We ran transition-state theory on r2SCAN+rVV10 on the reaction MoO2Br2 → MoO2Br* + Br* at a full inhibitor layer of bis(dimethylamino)dimethylsilane (bound by SiMe2(NMe2)2 → SiC4H12N* + C2H6N*; 1.3 per nm²) on bare tungsten(110) (cell footprint 1.48 nm², gas pressure set to 10 Pa) (remark: not checked against measurements; a lower path may exist; from a constrained structure, not a true saddle; other bonds change too; the inhibitors move aside, over an unknown barrier; the top may be a constrained point on the way into the layer; with estimated vibrations) and found that its log10(r_net / s⁻¹) per site at 250 °C, competing reactions neglected is 3.8, its log10(r_net / s⁻¹) per site at 400 °C, competing reactions neglected is 2.9 and its log10(r_net / s⁻¹) per site at 550 °C, competing reactions neglected is 2.2.
We ran transition-state theory on r2SCAN+rVV10 on the reaction HfCl4 → HfCl3* + Cl* at a full inhibitor layer of aniline (bound by aniline → aniline*; 0.9 per nm²) on amorphous Al2O3 with 7.2 F per nm² (1.11 nm² cell, gas at 10 Pa) (remark: not checked against measurements; in the adsorbed product the ligand only bridges to the surface; one patch of a glass that a learned potential made; the product can fall back, so it assumes a further step that takes 1 s; the slab has a lower form; with estimated vibrations) and found that its log10(r_net / s⁻¹) per site at 150 °C, competing reactions neglected is -0.7, its log10(r_net / s⁻¹) per site at 250 °C, competing reactions neglected is -1.4 and its log10(r_net / s⁻¹) per site at 350 °C, competing reactions neglected is -3.4.
We ran transition-state theory on r2SCAN+rVV10 on the reaction O-H* + Ir(MeCp)(chd) → O-Ir(MeCp)(chd·H)* (Ir(MeCp)(chd) = (1,3-cyclohexadiene)(methylcyclopentadienyl)iridium) at a full inhibitor layer of (dimethylamino)trimethylsilane (bound by SiMe3(NMe2) + H* → SiC3H9* + C2H7N; 0.7 per nm²) on methylated a-SiO2 slab modeling SiOCH, bearing 2.8 Si-CH3 groups and 1.4 OH groups per nm² (cell footprint 1.45 nm², gas pressure set to 10 Pa) (remark: not checked against measurements; one patch of a glass that a learned potential made; the product can fall back, so it assumes a further step that takes 1 s; the slab may have a lower form; with estimated vibrations) and found that its log10(r_net / s⁻¹) per site at 150 °C, competing reactions neglected is -18.9, its log10(r_net / s⁻¹) per site at 250 °C, competing reactions neglected is -16.7 and its log10(r_net / s⁻¹) per site at 350 °C, competing reactions neglected is -16.5.
We ran transition-state theory on optB88-vdW//r2SCAN+rVV10 on the reaction Ru(dmbd)(CO)3 → RuC9H10O3* (in which its C bonds to the surface's O; Ru(dmbd)(CO)3 = tricarbonyl(2,3-dimethylbutadiene)ruthenium) on a-InGaZnO4 (6.9 OH/nm²) (cell footprint 1.16 nm², gas pressure set to 10 Pa) (remark: r2SCAN+rVV10 missed its lab check on sticking probabilities; one patch of a glass that a learned potential made; the product can fall back, so it assumes a further step that takes 1 s; the slab has a lower form; with estimated vibrations) and found that its log10(r_net / s⁻¹) per site at 150 °C, competing reactions neglected is -8.0, its log10(r_net / s⁻¹) per site at 250 °C, competing reactions neglected is -9.5, its log10(r_net / s⁻¹) per site at 350 °C, competing reactions neglected is -10.4 and its log10(r_net / s⁻¹) per site at 450 °C, competing reactions neglected is -11.1.
We ran transition-state theory on rev-vdW-DF2//r2SCAN+rVV10 on the reaction TiBr4 → TiBr3* + Br* at a full inhibitor layer of (dimethylamino)trimethylsilane (bound by SiMe3(NMe2) → SiC5H14N* + ½ H2; 1.9 per nm²), less one molecule per cell, on bare ruthenium(0001) (cell footprint 1.57 nm², gas pressure set to 10 Pa) (remark: not checked against measurements; an unconfirmed saddle; other bonds change too; the inhibitors move aside, over an unknown barrier; the product can fall back, so it assumes a further step that takes 1 s; with estimated vibrations) and found that its log10(r_net / s⁻¹) per site at 250 °C, competing reactions neglected is -3.1, its log10(r_net / s⁻¹) per site at 400 °C, competing reactions neglected is -2.3 and its log10(r_net / s⁻¹) per site at 550 °C, competing reactions neglected is -1.8.
We ran transition-state theory on rev-vdW-DF2//r2SCAN+rVV10 on the reaction MoOF3* + H2 → MoHF3(OH)* on disordered RuO2 layer on Ru(0001), with 3.8 OH per nm² (a model of ruthenium's native oxide), carrying the product of O-H* + MoOF4 → O-MoOF3* + HF (cell footprint 1.57 nm², gas pressure set to 10 Pa) (remark: not checked against measurements; its electronic state is in doubt; one patch of a glass that a learned potential made; the product can fall back, so it assumes a further step that takes 1 s; with estimated vibrations) and found that its log10(r_net / s⁻¹) per site at 150 °C, competing reactions neglected is -24.5, its log10(r_net / s⁻¹) per site at 250 °C, competing reactions neglected is -22.1, its log10(r_net / s⁻¹) per site at 350 °C, competing reactions neglected is -20.4 and its log10(r_net / s⁻¹) per site at 450 °C, competing reactions neglected is -19.2.
We ran transition-state theory on r2SCAN+rVV10 on the reaction Mo(CO)6 → Mo(CO)5* + CO* at a full inhibitor layer of butanal (bound by butanal → C4H7O* + ½ H2; 5.6 per nm²), less one molecule per cell, on bare TiN(100) (1.78 nm² cell, gas at 10 Pa) (remark: not checked against measurements; other bonds change too; the inhibitors move aside, over an unknown barrier; the product can fall back, so it assumes a further step that takes 1 s; with estimated vibrations) and found that its log10(r_net / s⁻¹) per site at 150 °C, competing reactions neglected is -21.8, its log10(r_net / s⁻¹) per site at 250 °C, competing reactions neglected is -20.7 and its log10(r_net / s⁻¹) per site at 350 °C, competing reactions neglected is -19.9.
When the reaction MoO2Cl2 → MoO2Cl* + Cl* at a full inhibitor layer of aniline (bound by aniline + OH* → C6H6N* + H2O; 3.6 per nm²) on model of the native oxide film on cobalt, wurtzite CoO(0001) with bridging OH at a surface density of 5.7 nm⁻² (cell footprint 1.40 nm², gas pressure set to 10 Pa) is calculated with transition-state theory on HSE06-D3(BJ)//r2SCAN+rVV10 (remark: not checked against measurements; a higher saddle may lie on the way; from a constrained structure, not a true saddle; the product can fall back, so it assumes a further step that takes 1 s; with estimated vibrations), the log10(r_net / s⁻¹) per site at 250 °C, competing reactions neglected is 1.4, the log10(r_net / s⁻¹) per site at 400 °C, competing reactions neglected is 1.2 and the log10(r_net / s⁻¹) per site at 550 °C, competing reactions neglected is -0.9.
When the reaction Ru(EtCp)* + H2 → RuH* + EtCpH on hydroxylated monoclinic ZrO2(-111), with 4.5 bridging OH per nm², carrying the product of O-H* + Ru(EtCp)(dmpd) → O-Ru(EtCp)* + Hdmpd (cell footprint 1.33 nm², gas pressure set to 10 Pa) is calculated with transition-state theory on ωB97M-V//r2SCAN+rVV10 (remark: not checked against measurements; a barrierless path may exist; from a constrained structure, not a true saddle; includes a rearrangement of the surface; with estimated vibrations), the log10(r_net / s⁻¹) per site at 150 °C, competing reactions neglected is -26.9, the log10(r_net / s⁻¹) per site at 250 °C, competing reactions neglected is -20.3, the log10(r_net / s⁻¹) per site at 350 °C, competing reactions neglected is -15.8 and the log10(r_net / s⁻¹) per site at 450 °C, competing reactions neglected is -12.6.
We ran transition-state theory on r2SCAN+rVV10 on the reaction C8H18O3P* + H2 → OctPO3H2 + H* at a full inhibitor layer of octylphosphonic acid (bound by OctPO3H2 + NH2* → PC8H18O3* + NH3; 4.3 per nm²) on amorphous Si3N4 with 4.3 NH2 and 4.3 NH per nm² (1.16 nm² cell, gas at 10 Pa) (remark: this method missed its lab check on layers' densities and losses; its edge-sharing tetrahedra may be unusually reactive; one patch of a glass that a learned potential made; the slab has a lower form) and found that its log10(r_net / s⁻¹) per site at 150 °C, competing reactions neglected is -29.1, its log10(r_net / s⁻¹) per site at 250 °C, competing reactions neglected is -22.7, its log10(r_net / s⁻¹) per site at 350 °C, competing reactions neglected is -18.5 and its log10(r_net / s⁻¹) per site at 450 °C, competing reactions neglected is -15.5.
We ran transition-state theory on rev-vdW-DF2//r2SCAN+rVV10 on the reaction O-[C5H10F3Si]* + Hf(NMe2)4 → O-Hf(NMe2)3* + [C5H10F3Si]NMe2 (Hf(NMe2)4 = tetrakis(dimethylamido)hafnium) at a full inhibitor layer of (dimethylamino)dimethyl(3,3,3-trifluoropropyl)silane (bound by SiMe2(C2H4CF3)(NMe2) + H* → SiC5H10F3* + C2H7N; 1.7 per nm²), less one molecule per cell, on amorphous HfO2 with 6.7 OH per nm² (1.19 nm² cell, gas at 10 Pa) (remark: not checked against measurements; an unconfirmed saddle; one patch of a glass that a learned potential made; the separated products may be too high; with estimated vibrations) and found that its log10(r_net / s⁻¹) per site at 150 °C, competing reactions neglected is -11.2, its log10(r_net / s⁻¹) per site at 250 °C, competing reactions neglected is -10.6 and its log10(r_net / s⁻¹) per site at 350 °C, competing reactions neglected is -10.1.
When the reaction O-[C3H9Si]* + Ru(EtCp)2 → O-Ru(EtCp)* + [C3H9Si]EtCp (Ru(EtCp)2 = bis(ethylcyclopentadienyl)ruthenium) at a full inhibitor layer of (dimethylamino)trimethylsilane (bound by SiMe3(NMe2) + H* → SiC3H9* + C2H7N; 2.7 per nm²), less one molecule per cell, on amorphous MoO3 with 4.1 OH per nm² (a model of molybdenum's native oxide) (1.46 nm² cell, gas at 10 Pa) is calculated with transition-state theory on r2SCAN+rVV10 (remark: not checked against measurements; a lower path may exist; a structure isn't fully relaxed; from a constrained structure, not a true saddle; its electronic state is in doubt; one patch of a glass that a learned potential made; the final products' energy is unknown; with estimated vibrations), the log10(r_net / s⁻¹) per site at 150 °C, competing reactions neglected is -56.6, the log10(r_net / s⁻¹) per site at 250 °C, competing reactions neglected is -46.0 and the log10(r_net / s⁻¹) per site at 350 °C, competing reactions neglected is -38.8.
When the reaction Ru(tmm)(CO)3 → Ru(tmm)(CO)2* + CO (Ru(tmm)(CO)3 = tricarbonyl(trimethylenemethane)ruthenium) on H/Ge(100)-(2×1) at one H per dimer atom (cell footprint 1.28 nm², gas pressure set to 10 Pa) is calculated with transition-state theory on r2SCAN+rVV10 (remark: this method missed its lab check on sticking probabilities; with estimated vibrations), the log10(r_net / s⁻¹) per site at 150 °C, competing reactions neglected is -14.3, the log10(r_net / s⁻¹) per site at 250 °C, competing reactions neglected is -11.4, the log10(r_net / s⁻¹) per site at 350 °C, competing reactions neglected is -9.4 and the log10(r_net / s⁻¹) per site at 450 °C, competing reactions neglected is -8.0.
When the reaction Ru(tmm)(CO)3 → Ru(tmm)(CO)2* + CO* (Ru(tmm)(CO)3 = tricarbonyl(trimethylenemethane)ruthenium) at a full inhibitor layer of 3-hexyne (bound by hexyne → C6H9* + ½ H2; 3.0 per nm²), less one molecule per cell, on bare Pt(111) (1.67 nm² cell, gas at 10 Pa) is calculated with transition-state theory on rev-vdW-DF2//r2SCAN+rVV10 (remark: not checked against measurements; from a constrained structure, not a true saddle; the product can fall back, so it assumes a further step that takes 1 s; the top may be a constrained point on the way into the layer; with estimated vibrations), the log10(r_net / s⁻¹) per site at 150 °C, competing reactions neglected is -2.2, the log10(r_net / s⁻¹) per site at 250 °C, competing reactions neglected is -4.3 and the log10(r_net / s⁻¹) per site at 350 °C, competing reactions neglected is -5.7.
When the reaction C4H9S* → C4H8 + SH* at a full inhibitor layer of butanethiol (bound by BuSH + OH* → C4H9S* + H2O; 5.5 per nm²) on hydroxylated w-ZnO(0001) with 5.6 bridging OH nm⁻² (1.44 nm² periodic slab model) is calculated with transition-state theory on rev-vdW-DF2//r2SCAN+rVV10 (remark: r2SCAN+rVV10 missed its lab check on layers' densities and losses; the polar slab has an unscreened field), the log10(r_net / s⁻¹) per site at 150 °C, competing reactions neglected is -16.5, the log10(r_net / s⁻¹) per site at 250 °C, competing reactions neglected is -10.7, the log10(r_net / s⁻¹) per site at 350 °C, competing reactions neglected is -6.7 and the log10(r_net / s⁻¹) per site at 450 °C, competing reactions neglected is -3.8.
We ran transition-state theory on r2SCAN+rVV10 on the reaction C4H9S* → C4H9* + S* at a full inhibitor layer of butanethiol (bound by BuSH → C4H9S* + ½ H2; 7.0 per nm²) on bare rhodium(111) (0.99 nm² periodic slab model) (remark: this method missed its lab check on layers' densities and losses; a lower path may exist; r2SCAN+rVV10's magnetism here may be an artefact; the loss may only thin the layer; the product can fall back, so it assumes a further step that takes 1 s; the products may lie far above their lowest places; with estimated vibrations) and found that its log10(r_net / s⁻¹) per site at 150 °C, competing reactions neglected is -15.7, its log10(r_net / s⁻¹) per site at 250 °C, competing reactions neglected is -12.8, its log10(r_net / s⁻¹) per site at 350 °C, competing reactions neglected is -10.9 and its log10(r_net / s⁻¹) per site at 450 °C, competing reactions neglected is -9.5.
We ran transition-state theory on optB88-vdW//r2SCAN+rVV10 on the reaction RuO4 → RuO3(Cl)* + O* (insertion of its Ru=O into the surface's bond to Cl, with what it took from the surface in brackets, in which further bonds part too) on Cu(100), with half a layer of Cl in fourfold hollows (c(2×2)) (1.01 nm² cell, gas at 10 Pa) (remark: r2SCAN+rVV10 missed its lab check on sticking probabilities; a higher saddle may lie on the way; other bonds change too; the product can fall back, so it assumes a further step that takes 1 s; the saddle may be that of another motion) and found that its log10(r_net / s⁻¹) per site at 150 °C, competing reactions neglected is -12.0, its log10(r_net / s⁻¹) per site at 250 °C, competing reactions neglected is -11.0, its log10(r_net / s⁻¹) per site at 350 °C, competing reactions neglected is -11.2 and its log10(r_net / s⁻¹) per site at 450 °C, competing reactions neglected is -11.3.
When the reaction Mo(CO)6 → Mo(CO)5* + CO on Si(100)-(2×1), with one NH2 and one H on each dimer, and every NH2 on the same side of the row (1.18 nm² cell, gas at 10 Pa) is calculated with transition-state theory on r2SCAN+rVV10 (remark: this method missed its lab check on sticking probabilities), the log10(r_net / s⁻¹) per site at 150 °C, competing reactions neglected is -11.2, the log10(r_net / s⁻¹) per site at 250 °C, competing reactions neglected is -9.1, the log10(r_net / s⁻¹) per site at 350 °C, competing reactions neglected is -7.6 and the log10(r_net / s⁻¹) per site at 450 °C, competing reactions neglected is -6.6.
We ran transition-state theory on r2SCAN+rVV10 on the reaction [C4H9S]* + Ru(tmm)(CO)3 → [C4H9S]Ru(tmm)(CO)2* + CO (Ru(tmm)(CO)3 = tricarbonyl(trimethylenemethane)ruthenium) at a full inhibitor layer of butanethiol (bound by BuSH → C4H9S* + H*; 4.4 per nm²) on bare NiSi(010), in the setting Pnma, whose b is the shortest axis (1.13 nm² cell, gas at 10 Pa) (remark: not checked against measurements; a higher saddle may lie on the way; from a constrained structure, not a true saddle; the slab has a lower form; with estimated vibrations) and found that its log10(r_net / s⁻¹) per site at 150 °C, competing reactions neglected is -28.8, its log10(r_net / s⁻¹) per site at 250 °C, competing reactions neglected is -23.8 and its log10(r_net / s⁻¹) per site at 350 °C, competing reactions neglected is -20.4.
When the reaction N-H* + Hf(NMe2)4 → N-Hf(NMe2)3* + HNMe2 (Hf(NMe2)4 = tetrakis(dimethylamido)hafnium) at a full inhibitor layer of (dimethylamino)trimethylsilane (bound by SiMe3(NMe2) + H* → SiC3H9* + C2H7N; 2.5 per nm²), less one molecule per cell, on amorphous Si2N2O with 1.7 NH2, 3.4 OH and 3.4 NH per nm² (1.18 nm² cell, gas at 10 Pa) is calculated with transition-state theory on r2SCAN+rVV10 (remark: not checked against measurements; its edge-sharing tetrahedra may be unusually reactive; one patch of a glass that a learned potential made; the slab has a lower form; with estimated vibrations), the log10(r_net / s⁻¹) per site at 150 °C, competing reactions neglected is -16.6, the log10(r_net / s⁻¹) per site at 250 °C, competing reactions neglected is -15.2 and the log10(r_net / s⁻¹) per site at 350 °C, competing reactions neglected is -14.2.
We ran transition-state theory on optB88-vdW//r2SCAN+rVV10 on the reaction O-[C3H9Si]* + MoCl5 → O-MoCl4* + [C3H9Si]Cl at a full inhibitor layer of (dimethylamino)trimethylsilane (bound by SiMe3(NMe2) + H* → SiC3H9* + C2H7N; 3.3 per nm²) on Si0.5Ge0.5(100) with OH on each dimer's Si and H on its Ge, on alternate sides of the row (cell footprint 1.22 nm², gas pressure set to 10 Pa) (remark: not checked against measurements; a higher saddle may lie on the way; an electron may have moved between the precursor and the surface; from a constrained structure, not a true saddle; one random arrangement of the alloy; with estimated vibrations) and found that its log10(r_net / s⁻¹) per site at 250 °C, competing reactions neglected is -29.7, its log10(r_net / s⁻¹) per site at 400 °C, competing reactions neglected is -23.1 and its log10(r_net / s⁻¹) per site at 550 °C, competing reactions neglected is -18.8.
When the reaction Ru(tmm)(CO)3 → Ru(tmm)(CO)2* + CO (Ru(tmm)(CO)3 = tricarbonyl(trimethylenemethane)ruthenium) on hexagonal La2O3(0001) surface with a hydroxyl density of 10.0 OH/nm² (cell footprint 1.20 nm², gas pressure set to 10 Pa) is calculated with transition-state theory on optB88-vdW//r2SCAN+rVV10 (remark: r2SCAN+rVV10 missed its lab check on sticking probabilities; a lower path may exist; includes a rearrangement of the surface; other bonds change too; the slab has a lower form; the surface has many forms, and lower ones may exist; with estimated vibrations), the log10(r_net / s⁻¹) per site at 150 °C, competing reactions neglected is -9.8, the log10(r_net / s⁻¹) per site at 250 °C, competing reactions neglected is -8.2, the log10(r_net / s⁻¹) per site at 350 °C, competing reactions neglected is -7.0 and the log10(r_net / s⁻¹) per site at 450 °C, competing reactions neglected is -6.2.
When the reaction Mo(MeCp)(CO)(NO)* + H2 → Mo(MeCp)(CO)(NO)(H2) (which leaves the surface) on AlN(0001), with NH2 on three in four of the top Al atoms and NH3 on the rest, carrying the product of Mo(MeCp)(CO)2(NO) → Mo(MeCp)(CO)(NO)* + CO (cell footprint 1.00 nm², gas pressure set to 10 Pa) is calculated with transition-state theory on r2SCAN+rVV10 (remark: not checked against measurements; the polar slab has an unscreened field), the log10(r_net / s⁻¹) per site at 150 °C, competing reactions neglected is -6.2, the log10(r_net / s⁻¹) per site at 250 °C, competing reactions neglected is -4.3, the log10(r_net / s⁻¹) per site at 350 °C, competing reactions neglected is -3.0 and the log10(r_net / s⁻¹) per site at 450 °C, competing reactions neglected is -2.1.
When the reaction MoCl5 → MoCl4* + Cl* at a full inhibitor layer of butanethiol (bound by BuSH → C4H9S* + ½ H2; 5.0 per nm²) on Mo(110), with half a layer of O in threefold hollows (2×1) (1.82 nm² cell, gas at 10 Pa) is calculated with transition-state theory on r2SCAN+rVV10 (remark: not checked against measurements; each molecule is taken to wait as the bound ion; from a constrained structure, not a true saddle; includes a rearrangement of the surface; the adsorbed precursor is ionized, so this holds only at about one per cell; the product can fall back, so it assumes a further step that takes 1 s; with estimated vibrations), the log10(r_net / s⁻¹) per site at 250 °C, competing reactions neglected is -12.4, the log10(r_net / s⁻¹) per site at 400 °C, competing reactions neglected is -8.7 and the log10(r_net / s⁻¹) per site at 550 °C, competing reactions neglected is -9.3.
When the reaction Hf(NMe2)4 → C8H23HfN4* + H* (by C-H scission, on the surface's metal atoms; Hf(NMe2)4 = tetrakis(dimethylamido)hafnium) on clean tetragonal W2N(001) with a β-Mo2N-type structure (cell footprint 1.46 nm², gas pressure set to 10 Pa) is calculated with transition-state theory on r2SCAN+rVV10 (remark: this method missed its lab check on sticking probabilities; its electronic state is in doubt; the slab has a lower form), the log10(r_net / s⁻¹) per site at 150 °C, competing reactions neglected is 4.1, the log10(r_net / s⁻¹) per site at 250 °C, competing reactions neglected is 4.1, the log10(r_net / s⁻¹) per site at 350 °C, competing reactions neglected is 4.0 and the log10(r_net / s⁻¹) per site at 450 °C, competing reactions neglected is 4.0.